Simulation summary

Task: estimate the r²SCAN molecular dynamics result for one impact of a neutral 6.8 eV Xe atom on clean Pt(111) (incidence angle 30° from the surface normal, impact parameters 1.11 and 1.77 Å to two top-layer Pt atoms, slab at 0 K, at peak force on the projectile) (remark: one trajectory, not a mean).
Answer: force F exerted on the projectile 11.8 eV/Å, separation between the projectile and its nearest Pt neighbour 2.18 Å, depth z of the projectile (z = 0 at the topmost host atom, z > 0 below) -1.61 Å and E$_{kin}$,proj 1.40 eV

Task: estimate the r²SCAN molecular dynamics result for one impact of a neutral 15 eV Ar atom on Si(100)-(2×1):Br with one Br per dimer Si atom (incident along the normal, aimed at a point 0.1 Å from the highest atom, which is Br, on a line that passes 0.10 Å from Br 2.1 Å above the top and 0.70 Å from Si at the top, slab at 0 K, at the moment of the greatest force on the projectile) (remark: one trajectory, not a mean).
Answer: force F exerted on the projectile 31.2 eV/Å, separation between the projectile and its nearest Br neighbour 1.74 Å, depth z of the projectile (z = 0 at the topmost host atom, z > 0 below) -3.66 Å and E$_{kin}$,proj 0.80 eV

Q: What does r²SCAN molecular dynamics give for one impact of a neutral 25 eV He atom on clean W(100) (incident along the normal, on a line that passes 1.18 Å from W at the top and 1.37 Å from W 1.5 Å below the top, slab at 0 K, at the moment of the greatest force on the projectile) (remark: one trajectory, not a mean)?
A: The force F exerted on the projectile is 70.9 eV/Å, the separation between the projectile and its nearest W neighbour is 1.06 Å, the depth z of the projectile (z = 0 at the topmost host atom, z > 0 below) is 0.36 Å and the E$_{kin}$,proj is 3.01 eV.

Task: estimate the r²SCAN molecular dynamics result for one impact of a neutral 5 eV H atom on clean Mo(110) (normally incident on a substrate at 0 K, aimed 0.1 Å off the outermost molybdenum atom, along a line 0.10 Å from top-layer molybdenum and 1.47 Å from molybdenum 2.1 Å beneath the top, when the projectile experiences its largest force) (remark: one trajectory, not a mean; leaves out the loss to the electrons, which may be larger).
Answer: force F exerted on the projectile 34.4 eV/Å, separation between the projectile and its nearest Mo neighbour 1.07 Å, depth z of the projectile (z = 0 at the topmost host atom, z > 0 below) -1.06 Å and E$_{kin}$,proj 0.07 eV

Task: estimate the r²SCAN molecular dynamics result for one impact of a neutral 14 eV Ar atom on graphite(0001) surface (incidence angle 60° from the surface normal, impact parameters 1.80 and 0.95 Å to two top-layer C atoms, slab at 0 K, at peak force on the projectile) (remark: one trajectory, not a mean).
Answer: force F exerted on the projectile 7.6 eV/Å, separation between the projectile and its nearest C neighbour 2.22 Å, depth z of the projectile (z = 0 at the topmost host atom, z > 0 below) -1.91 Å and E$_{kin}$,proj 9.98 eV